First-principles data

Within unimolecular rate theory on CCSD(T)//PBE0-D3(BJ), gaseous Al(CH3CH(CH2)CH3)2(CH3O) (10 Pa in 100 Pa N2) (remark: the same calculation in ωB97M-V missed its lab check on main-group rates) is found to have a decadic logarithm of the overall unimolecular decomposition rate by single-step reactions, in s⁻¹, at 100 °C of -10.5, a decadic logarithm of the overall unimolecular decomposition rate by single-step reactions, in s⁻¹, at 200 °C of -5.5, a decadic logarithm of the overall unimolecular decomposition rate by single-step reactions, in s⁻¹, at 300 °C of -2.3, a decadic logarithm of the overall unimolecular decomposition rate by single-step reactions, in s⁻¹, at 400 °C of 0.0 and an onset temperature of one-step unimolecular decomposition, criterion k_tot = 0.01 s⁻¹ of 310 °C.
Within unimolecular rate theory on PBE0-D3(BJ), gaseous Al(CH3CH(CH2)CH3)2Br (10 Pa in 100 Pa of N2) (remark: the same calculation in ωB97M-V missed its lab check on main-group rates) is found to have a decadic logarithm of the overall unimolecular decomposition rate by single-step reactions, in s⁻¹, at 100 °C of -2.2, a decadic logarithm of the overall unimolecular decomposition rate by single-step reactions, in s⁻¹, at 200 °C of 1.0, a decadic logarithm of the overall unimolecular decomposition rate by single-step reactions, in s⁻¹, at 300 °C of 3.1, a decadic logarithm of the overall unimolecular decomposition rate by single-step reactions, in s⁻¹, at 400 °C of 4.6 and an onset temperature of one-step unimolecular decomposition, criterion k_tot = 0.01 s⁻¹ of 105 °C.